Relaxed structures from a DFT study of an O vacancy near the interface of amorphous SiO2 on monolayer MoS2

They can include metastable forms and reference structures, such as a clean host or a free molecule. Learned potentials proposed many of the starting structures, and made any amorphous part.

A periodic cell (H16Mo32O171S64Si82, charge +2), relaxed in HSE06+D3(BJ):
365
Lattice="12.6898 10.9897 0 -12.6898 10.9897 0 0 0 22.2049" pbc="T T T"
S 2.733 19.033 0.83
S 2.734 2.637 1.044
S -6.707 8.089 0.963
S -11.593 10.882 0.974
S -8.328 10.882 0.959
S 2.722 13.543 1.022
S 5.93 13.548 1.045
S 1.105 16.259 0.973
S 4.35 16.26 0.959
S -0.53 19.064 1.001
S -0.458 2.623 1.065
S -5.17 5.314 1.065
S -1.996 5.341 1.107
S 1.148 5.353 1.108
S 4.328 5.354 1.124
S -3.568 8.12 1.095
S -0.436 8.083 1.116
S 2.747 8.07 1.142
S 5.903 8.078 1.146
S 9.06 8.1 1.139
S -2.017 10.826 1.099
S 1.134 10.825 1.103
S 4.32 10.807 1.081
S 7.491 10.816 1.106
S 10.623 10.839 1.064
S -5.156 10.851 1.051
S -6.768 13.614 1.077
S -3.611 13.582 1.099
S -0.461 13.55 1.06
S 9.086 13.576 1.08
S -2.071 16.316 1.073
S -5.212 16.315 1.166
Mo -9.954 9.926 2.417
Mo 1.125 18.136 2.441
Mo 4.347 18.136 2.424
Mo -6.786 9.911 2.519
Mo 2.733 15.41 2.511
Mo -0.441 20.897 2.538
Mo 1.146 1.683 2.557
Mo -3.598 4.415 2.619
Mo -0.432 4.421 2.64
Mo 2.733 4.424 2.634
Mo -5.186 7.174 2.565
Mo -2.024 7.169 2.643
Mo -3.612 9.922 2.633
Mo -0.441 9.918 2.649
Mo 2.729 9.928 2.64
Mo -8.374 12.663 2.559
Mo -5.206 12.659 2.615
Mo -2.026 12.658 2.631
Mo 1.144 12.67 2.601
Mo 4.319 12.67 2.575
Mo 7.498 12.663 2.619
Mo 10.672 12.663 2.611
Mo -0.448 15.402 2.569
Mo 5.906 15.399 2.555
Mo -2.031 18.152 2.613
Mo 1.143 7.169 2.659
Mo 4.323 7.167 2.68
Mo 7.497 7.173 2.68
Mo 5.901 9.925 2.651
Mo 9.082 9.92 2.652
Mo -6.798 15.402 2.666
Mo -3.61 15.399 2.655
S 2.743 19.066 3.915
S -6.829 8.069 4.036
S -11.497 10.796 4.03
S -8.41 10.787 4.029
S 1.165 16.359 4.041
S 4.307 16.365 4.031
S -0.416 2.564 4.143
S 2.73 2.553 4.121
S -5.219 5.344 4.114
S -5.248 10.808 4.128
S 10.714 10.822 4.139
S 4.304 10.887 4.142
S -0.424 13.601 4.135
S 2.74 13.622 4.1
S 5.893 13.598 4.123
S -0.378 19.06 4.065
S -2.029 5.328 4.176
S 1.148 5.327 4.187
S 4.304 5.321 4.204
S -3.641 8.078 4.155
S -0.449 8.086 4.192
S 2.725 8.104 4.197
S 5.909 8.1 4.207
S 9.112 8.086 4.192
S -2.034 10.835 4.18
S 1.148 10.862 4.172
S 7.494 10.85 4.182
S -6.814 13.536 4.154
S -3.621 13.556 4.172
S 9.088 13.577 4.157
S -5.195 16.311 4.206
S -1.994 16.321 4.154
H 5.271 9.13 6.34
O 4.856 9.866 6.795
H -2.659 12.739 6.808
O -1.72 12.864 6.942
H -1.148 6.879 7.15
H -8.64 8.788 7.389
O -3.707 8.943 7.433
O 10.809 12.541 7.438
H -3.085 8.201 7.468
O -1.982 6.733 7.599
O 8.646 8.296 7.552
H 11.038 11.622 7.56
H -3.195 18.823 7.607
O -8.731 9.648 7.797
O -1.934 4.07 7.921
O -1.91 15.331 7.935
O -6.086 9.813 7.991
O 0.415 13.976 7.988
O 0.42 2.8 8.12
Si -1.216 13.88 8.083
H -0.856 18.247 8.117
Si -1.204 2.7 8.341
Si 5.259 10.094 8.334
O -1.753 17.96 8.286
Si -4.758 9.132 8.63
O 6.807 9.781 8.588
Si -2.072 5.499 8.663
Si -7.494 10.191 8.688
O 4.923 11.619 8.739
Si 8.094 8.9 8.937
O -7.737 11.771 8.885
O 2.853 13.228 8.854
Si -1.967 16.523 9.03
O -9.754 13.441 9.068
Si 1.314 13.44 9.236
O -3.54 5.607 9.311
O 4.403 9.082 9.268
Si 1.382 2.596 9.419
O -5.106 7.719 9.351
Si 4.278 12.848 9.533
O 5.279 14.106 9.507
O 6.475 16.336 9.536
O 9.167 9.903 9.605
O -1.557 13.35 9.594
O -0.828 5.601 9.694
O 0.647 12.016 9.703
O -3.428 16.565 9.694
O -4.238 10.143 9.773
Si -8.364 12.959 9.76
O -7.287 14.153 9.799
Si -4.915 6.233 9.898
O -1.387 2.459 9.965
O 7.785 7.745 10.038
O -6.073 16.406 9.981
O -0.771 16.276 10.077
O 0.868 1.222 10.155
O -7.403 9.535 10.165
O 1.607 6.365 10.348
O 1.09 3.833 10.433
O 3.986 5.255 10.355
O -1.793 10.85 10.357
Si -0.828 12.14 10.395
Si 5.398 15.465 10.363
O 3.962 16.178 10.427
Si -4.737 17.186 10.42
O 1.169 14.504 10.467
Si 0.43 5.292 10.647
Si -7.275 15.544 10.608
O 11.194 10.967 10.699
O 1.606 17.103 10.714
Si -0.61 1.312 10.828
Si 4.195 9.064 10.851
Si -3.33 10.811 10.89
Si 9.599 10.754 10.872
O 8.818 12.194 10.949
Si 0.54 15.913 10.931
O 3.625 18.694 10.93
O 4.081 12.557 11.112
Si 3.002 6.228 11.159
O -3.83 12.337 11.191
O 3.09 10.16 11.289
O -8.639 12.608 11.318
Si 3.107 17.231 11.281
O 3.71 7.64 11.353
Si -8.347 9.052 11.364
O -4.881 6.12 11.516
O 5.584 9.434 11.63
O -9.478 10.173 11.651
O 5.756 15.267 11.946
O -2.449 5.851 11.99
O -0.524 12.482 11.952
O -4.6 16.933 12.02
O -3.917 3.622 12.111
Si 3.417 11.503 12.13
O 0.015 5.47 12.211
Si 8.33 13.063 12.227
O -7.138 15.394 12.221
O -3.447 9.996 12.291
O 9.284 9.985 12.274
O -0.372 1.574 12.416
Si -3.874 5.228 12.393
Si -9.178 11.568 12.418
O 6.711 12.975 12.392
O -2.098 16.965 12.444
O 0.235 15.955 12.534
O 2.667 5.673 12.645
O 0.449 10.095 12.588
Si -4.122 13.134 12.572
O -3.408 14.585 12.555
O -7.438 8.839 12.695
O 2.062 12.152 12.689
O -5.718 13.323 12.752
Si -1.198 6.283 12.887
O -0.952 7.883 12.89
Si 0.531 11.694 12.885
Si -3.449 16.179 12.857
O 3.184 16.987 12.898
O 0.561 21.099 12.919
O -10.508 12.156 13.115
Si 5.865 14.161 13.103
Si 5.595 9.909 13.18
Si -0.702 17.067 13.245
O -0.142 18.579 13.155
Si 0.649 0.7 13.319
O 4.474 11.082 13.3
Si -6.669 14.438 13.421
Si 0.195 8.818 13.539
O -8.048 11.227 13.529
O 8.921 12.255 13.527
Si 8.634 10.651 13.599
O 1.499 7.87 13.683
O 7.048 10.383 13.658
Si -3.982 10.547 13.721
Si -7.122 9.942 13.844
O -5.57 10.333 13.849
O -3.637 12.14 13.772
O 4.434 13.803 13.786
Si 0.734 19.76 13.802
O 2.277 19.252 13.864
O -4.079 5.497 13.967
Si 2.198 6.441 13.979
O 5.177 8.661 14.103
O -7.912 13.805 14.238
Si 2.858 17.79 14.264
O -1.525 5.883 14.427
O 0.12 11.996 14.408
O 6.77 14.624 14.391
O -3.564 16.379 14.456
O -5.825 15.223 14.573
O 3.549 6.707 14.812
O -1.013 16.781 14.811
O 0.243 0.809 14.888
O 1.248 5.537 14.939
O -3.235 9.752 14.897
O 9.299 10.012 14.92
O -0.209 9.454 14.983
Si -2.99 5.853 15.1
O 1.708 17.079 15.181
O 4.177 17.932 15.2
Si 4.405 7.948 15.306
O -7.485 9.353 15.302
Si 3.95 13.776 15.338
O 0.321 20.189 15.329
Si -2.468 16.974 15.469
Si -0.116 10.949 15.606
O 2.859 3.676 15.731
O -3.473 7.249 15.74
O 3.056 12.489 15.678
O 3.117 15.082 15.711
O -2.864 18.53 15.679
Si -8.409 13.955 15.768
Si -12.074 10.653 15.98
Si 6.746 14.265 15.957
Si 9.145 8.916 16.075
O 3.514 9.052 16.099
O -2.961 4.705 16.247
Si 1.691 4.662 16.212
Si -7.866 8.05 16.169
Si -3.311 8.791 16.175
Si -5.793 15.062 16.183
O 7.751 12.984 16.301
O 5.261 13.765 16.311
Si 1.925 15.964 16.334
O 5.478 7.329 16.36
O -10.524 10.814 16.385
O -1.383 11.497 16.43
O -8.545 12.527 16.519
O 7.605 8.842 16.571
O 1.126 11.002 16.643
O -7.347 14.856 16.617
O -4.944 13.753 16.663
O 0.637 15.033 16.717
O 0.54 3.701 16.86
O 7.237 15.484 16.913
O -2.492 16.207 16.886
O -6.536 7.524 16.954
O -1.957 8.87 17.031
Si 2.357 11.956 17.032
O -5.109 16.311 16.98
O -4.568 9.242 17.108
O 10.309 12.311 17.082
O 12.461 10.864 17.336
O 2.214 5.604 17.425
Si 6.323 8.248 17.36
O -8.879 8.498 17.371
O 9.929 9.47 17.386
Si -9.69 11.782 17.374
Si 8.849 12.821 17.441
Si -3.941 4.618 17.527
Si 3.745 9.525 17.635
O 2.403 16.648 17.737
O 5.362 9.452 17.885
O 3.405 11.077 17.871
Si -3.752 16.208 17.897
Si -5.716 8.502 17.971
Si -1.639 11.941 17.963
O 1.906 13.169 18
O 2.046 1.875 18.09
Si 11.489 11.847 18.122
O -3.175 12.374 18.088
Si 0.609 14.151 18.101
Si -4.379 13.425 18.163
Si 0.855 2.95 18.273
O -0.696 13.231 18.329
O 8.949 14.165 18.309
H 7.357 11.191 18.352
O 8.302 11.414 18.383
O -3.574 5.819 18.486
Si -1.398 9.03 18.534
O -9.046 10.872 18.55
O 0.121 8.5 18.569
O 2.841 8.602 18.584
O -6.811 9.518 18.632
O 6.776 7.512 18.704
Si -8.433 9.388 18.652
O -0.46 2.126 18.756
Si 9.473 10.102 18.766
O -3.833 14.849 18.759
O -1.416 10.624 18.903
O -3.562 17.498 18.856
H 4.369 4.757 18.998
Si 2.229 5.383 19.042
H -5.901 12.03 19.047
O -5.022 7.768 19.222
O -5.541 12.912 19.155
O 1.302 4.065 19.348
O 10.678 11.017 19.299
O 0.918 15.204 19.316
Si 2.219 16.205 19.293
O -2.371 8.096 19.448
Si 1.482 8.239 19.402
Si -3.604 7.055 19.541
O 3.739 5.187 19.578
Si 8.108 7.517 19.595
O 8.719 9.058 19.69
H 3.623 14.531 19.686
O 1.586 6.665 19.771
O 3.519 15.46 19.894
O -8.954 8.663 20.031
O 2.073 17.547 20.22
O 1.122 19.944 20.581
O 1.365 9.166 20.712
Si 2.425 19.022 20.716
O -3.545 6.426 21.009
O 7.767 7.1 21.082
H 1.075 20.782 21.057
H -4.237 5.816 21.279
H -5.126 17.181 21.325
H 2.042 9.05 21.383

A periodic cell (H16Mo32O171S64Si82, charge +1, net moment 1 μB), relaxed in HSE06+D3(BJ):
365
Lattice="12.6898 10.9897 0 -12.6898 10.9897 0 0 0 22.2049" pbc="T T T"
S 2.585 19.07 0.778
S -6.875 8.122 0.927
S -11.762 10.916 0.92
S -8.494 10.92 0.924
S 0.933 16.285 0.92
S 4.179 16.29 0.919
S -0.705 19.095 0.934
S -0.63 2.658 1.022
S 2.565 2.673 1.015
S -5.34 5.347 1.02
S -5.327 10.885 1.024
S 10.443 10.871 1.007
S -0.635 13.577 1.025
S 2.548 13.568 0.988
S 5.75 13.576 1.005
S 8.91 13.609 1.034
S -2.249 16.336 1.028
S -2.167 5.374 1.076
S 0.978 5.387 1.084
S 4.155 5.381 1.112
S -0.607 8.111 1.095
S 2.579 8.093 1.134
S 5.726 8.099 1.108
S 8.854 8.129 1.081
S -3.738 8.151 1.067
S 4.141 10.834 1.053
S 7.308 10.845 1.058
S -2.189 10.855 1.073
S 0.961 10.853 1.078
S -6.941 13.65 1.059
S -3.79 13.613 1.069
S -5.417 16.34 1.145
Mo -10.126 9.956 2.369
Mo 0.953 18.17 2.377
Mo 4.177 18.167 2.383
Mo 0.972 1.711 2.514
Mo -5.358 7.202 2.529
Mo -6.959 9.943 2.487
Mo -8.548 12.692 2.532
Mo 4.145 12.699 2.545
Mo -0.622 15.436 2.525
Mo 2.559 15.441 2.469
Mo 5.734 15.429 2.514
Mo -2.213 18.183 2.546
Mo -0.617 20.928 2.476
Mo -3.772 4.444 2.578
Mo -0.607 4.449 2.607
Mo 2.557 4.453 2.615
Mo -2.198 7.199 2.617
Mo 0.969 7.197 2.641
Mo 7.317 7.2 2.645
Mo -0.615 9.948 2.625
Mo 8.904 9.949 2.598
Mo -3.786 9.952 2.605
Mo 2.556 9.958 2.619
Mo 5.728 9.953 2.615
Mo -5.378 12.69 2.593
Mo -2.201 12.692 2.6
Mo 0.97 12.702 2.572
Mo 7.324 12.692 2.574
Mo 10.497 12.691 2.562
Mo -3.79 15.432 2.619
Mo 4.152 7.194 2.664
Mo -6.977 15.429 2.659
S 2.563 19.096 3.863
S -7.004 8.097 3.999
S -11.678 10.819 3.978
S -8.59 10.811 3.992
S 0.99 16.402 3.988
S 4.134 16.394 3.989
S -0.556 19.09 3.997
S -0.593 2.586 4.098
S 2.548 2.574 4.091
S -5.392 5.37 4.074
S -2.207 5.352 4.144
S -3.819 8.106 4.126
S 8.943 8.118 4.141
S -5.423 10.836 4.101
S 10.541 10.846 4.082
S -2.21 10.869 4.15
S 0.973 10.896 4.147
S 4.137 10.913 4.117
S 7.326 10.88 4.137
S -6.989 13.556 4.137
S -3.79 13.594 4.145
S -0.6 13.644 4.098
S 5.724 13.629 4.084
S 8.916 13.601 4.111
S 2.567 13.659 4.065
S -2.167 16.365 4.104
S 4.124 5.35 4.192
S 0.967 5.351 4.164
S -0.626 8.117 4.17
S 2.552 8.134 4.18
S 5.74 8.136 4.18
S -5.364 16.345 4.183
H 5.102 9.226 6.35
O 4.814 9.968 6.886
H -2.309 12.152 7.02
O -1.443 12.557 6.975
O -1.746 1.565 7.126
H -8.335 8.746 7.172
H -0.974 6.879 7.273
H 10.815 11.642 7.384
H -2.86 8.233 7.5
O -3.464 8.99 7.463
O -8.488 9.579 7.616
O -1.82 6.738 7.702
H -0.724 17.922 7.74
O -1.811 4.07 7.79
O 9.488 9.005 7.773
O -1.732 15.093 7.786
H -2.614 19.224 7.802
O 0.514 2.78 7.984
O -5.871 9.805 7.989
O 0.622 13.823 7.982
O -1.624 17.745 8.018
Si -1.118 2.655 8.131
Si -1.007 13.673 8.05
O 7.091 9.858 8.223
Si 5.51 10.142 8.328
Si -4.555 9.111 8.636
Si -7.331 10.121 8.608
Si -1.954 5.423 8.664
O 5.21 11.64 8.843
O -7.622 11.691 8.829
Si -1.863 16.337 8.818
Si 8.317 9.047 8.879
O 3.046 13.139 8.958
O -9.696 13.298 8.964
Si 1.435 2.47 9.291
O -3.438 5.49 9.29
O -4.897 7.669 9.287
Si 1.492 13.344 9.276
O 7.867 7.57 9.358
O 4.884 9.08 9.375
O -3.359 16.386 9.406
O -6.148 5.405 9.586
Si 4.498 12.841 9.624
O -1.377 13.238 9.586
O 5.439 14.14 9.558
O -1.381 2.303 9.713
O -0.736 5.423 9.728
Si -8.291 12.883 9.668
O -7.262 14.113 9.688
O -6.056 16.32 9.731
O -4.066 10.068 9.834
O 0.826 11.922 9.76
O 0.865 1.062 9.918
Si -4.775 6.196 9.888
O -0.693 16.162 9.915
Si -4.684 17.11 10.015
O -7.32 9.411 10.061
O 8.769 9.811 10.219
O 1.169 3.652 10.379
O 4.042 5.199 10.411
Si 5.503 15.491 10.433
O 1.672 6.22 10.45
O -1.635 10.795 10.463
O 11.161 10.827 10.537
Si -0.647 12.07 10.45
O 1.27 14.449 10.458
Si -7.201 15.496 10.509
O 4.029 16.127 10.5
Si -0.614 1.167 10.593
O 1.654 17.05 10.646
Si 0.522 5.102 10.683
Si 0.583 15.858 10.849
Si 4.467 9.029 10.916
Si -3.19 10.786 10.945
O 3.679 18.643 10.928
O -3.713 12.32 11.135
Si 3.094 6.208 11.223
O 3.773 7.642 11.235
Si 9.661 10.725 11.155
O 9.02 12.223 11.238
O -8.535 12.562 11.234
O 4.348 12.577 11.211
Si -8.257 9.001 11.293
O 3.394 10.185 11.276
Si 3.127 17.195 11.285
O -4.707 6.114 11.501
O -9.381 10.136 11.541
O -4.565 17.072 11.63
O 5.782 9.238 11.855
O -2.278 5.961 12.017
O -0.319 12.466 11.989
O 5.878 15.312 12.009
O -6.941 15.365 12.112
O -0.352 1.518 12.158
Si 3.673 11.492 12.19
O -2.108 16.96 12.177
O -3.689 3.675 12.254
O 0.112 5.224 12.254
Si -9.117 11.53 12.319
O -3.556 14.663 12.348
Si -3.685 5.295 12.429
O -3.35 10.042 12.379
O 0.196 15.948 12.433
Si 8.525 13.133 12.483
Si -4.137 13.157 12.456
O -7.333 8.84 12.621
O 0.667 10.091 12.615
O 6.905 13.073 12.584
O -5.754 13.181 12.592
Si -3.522 16.278 12.56
O 9.686 10.116 12.662
O 2.291 12.126 12.711
O 0.601 21.084 12.725
O 2.86 5.793 12.777
Si -0.974 6.222 12.915
O -0.531 7.776 12.875
Si 0.755 11.687 12.914
O -10.477 12.142 12.922
O 3.115 16.998 12.907
O -0.152 18.581 12.963
Si 0.675 0.689 13.097
Si -0.769 17.091 13.064
Si 6.008 14.258 13.219
Si 5.828 9.872 13.35
Si -6.659 14.318 13.302
O 4.69 11.038 13.375
O -8.031 11.191 13.473
Si 0.468 8.82 13.588
O 7.284 10.421 13.718
O -3.634 12.26 13.726
Si 0.66 19.777 13.667
O 1.868 8.042 13.828
Si -7.069 9.933 13.796
Si -3.942 10.658 13.763
O 9.069 12.366 13.823
O -5.528 10.374 13.852
Si 8.854 10.748 13.911
O 4.582 13.825 13.87
O 2.199 19.275 13.865
O -3.937 5.625 13.977
O -8.004 13.783 14.034
Si 2.487 6.579 14.138
O -3.753 16.576 14.12
Si 2.774 17.813 14.264
O 5.481 8.722 14.414
O 0.348 11.987 14.438
O -1.367 5.916 14.453
O 6.846 14.828 14.494
O -5.786 14.943 14.525
O 0.246 0.868 14.639
O -1.192 16.884 14.61
O 3.849 6.752 14.988
O -0.082 9.448 14.993
O -3.199 9.975 15.006
O 1.416 5.767 15.055
Si -2.844 5.976 15.105
O 0.093 20.257 15.124
O -7.465 9.321 15.234
Si -2.677 17.016 15.234
O 1.614 17.116 15.181
O 4.105 17.942 15.191
O 9.384 10.115 15.286
Si 4.025 13.882 15.396
O 2.91 15.013 15.54
O 2.781 3.68 15.557
O -3.315 7.416 15.642
Si 4.691 7.976 15.588
Si 0.102 10.933 15.63
Si -8.546 13.85 15.564
O -3.134 18.501 15.65
Si -12.33 10.725 15.795
O 3.381 12.475 15.835
Si -7.908 8.063 16.139
Si 6.775 14.573 16.089
Si -5.872 14.795 16.133
Si 1.722 4.689 16.217
Si -3.296 8.915 16.207
O -8.826 12.407 16.241
O -2.835 4.872 16.278
O 3.736 9.049 16.344
Si 1.854 15.961 16.288
Si 9.241 8.918 16.357
O -10.838 10.738 16.416
O 5.223 14.266 16.423
O -1.119 11.52 16.484
O -7.439 14.604 16.486
O -2.681 16.004 16.492
O 1.385 10.93 16.61
O 7.662 13.29 16.552
O 5.73 7.405 16.7
O -5.035 13.495 16.657
O 0.478 3.793 16.778
O 0.57 15.075 16.763
O -5.352 4.849 16.939
O -5.247 16.065 16.926
O -6.607 7.554 16.982
O 7.761 9.011 17.023
O 12.029 11.101 16.951
O -4.632 9.262 17.07
Si 2.537 11.939 17.099
O -2.01 9.012 17.152
Si -9.912 11.761 17.247
O -8.942 8.562 17.302
Si -3.831 4.868 17.547
O 2.348 5.437 17.516
O 10.328 9.082 17.522
O 9.747 12.138 17.664
Si -3.788 16.027 17.662
O 2.457 16.612 17.663
Si 6.503 8.329 17.783
Si 3.834 9.515 17.895
Si 8.472 13.07 17.949
O 1.934 13.175 17.949
O 1.893 1.908 17.969
Si -5.781 8.564 17.962
Si -1.513 11.956 17.985
O -3.086 12.26 17.971
O 3.489 11.081 18.071
Si -4.328 13.261 18.11
Si 0.656 14.166 18.124
Si 0.661 2.947 18.17
Si 11.23 11.78 18.162
O 5.399 9.391 18.333
O -3.679 3.535 18.447
O -3.442 6.172 18.379
O -9.165 10.934 18.432
O -0.662 13.284 18.413
O -3.472 17.343 18.519
O -0.657 2.128 18.609
O 0.072 8.454 18.594
Si -1.397 9.114 18.634
Si -8.513 9.472 18.573
O -6.89 9.611 18.568
O -3.76 14.711 18.598
O 2.808 8.609 18.738
H 6.966 11.717 18.933
O -1.266 10.7 18.992
Si 2.128 5.257 19.122
O 7.032 7.576 19.105
H -5.82 11.902 19.094
O 7.519 12.479 19.111
Si -1.971 20.113 19.094
O -5.386 12.748 19.216
Si 2.306 16.237 19.24
O 1.087 4.01 19.316
O -5.082 7.914 19.26
O 1.04 15.202 19.332
O 11.108 10.697 19.384
H 4.018 14.814 19.448
H 4.14 4.356 19.475
Si 1.416 8.184 19.454
Si -3.634 7.239 19.567
O -2.424 8.316 19.615
Si -4.175 18.242 19.663
O 1.51 6.598 19.76
O 3.664 15.611 19.845
O 3.536 4.985 19.869
O 9.403 8.586 19.922
O -9.029 8.759 19.967
O 2.079 17.585 20.148
O 1.04 19.95 20.505
Si 2.37 19.071 20.643
O 1.209 9.071 20.782
H 0.971 20.818 20.918
O -3.644 6.473 20.975
O -4.25 17.408 21.028
H -4.333 5.825 21.134
H -4.796 16.621 21.054
H 1.93 9.066 21.416
